First-principles data

Q: What does rigid-ion Morse (force field) give for Ruddlesden-Popper Sr2TiO4 (No. 139) (+1.5% biaxial strain parallel to (110))?
A: The strain-induced change in total energy is 4.853 meV per atom and the average in-plane stress (tensile positive) is 3.638 GPa.